When YIrZn$_{11}$ (space group #12) is calculated with r²SCAN, the computed band gap is 0.0 eV.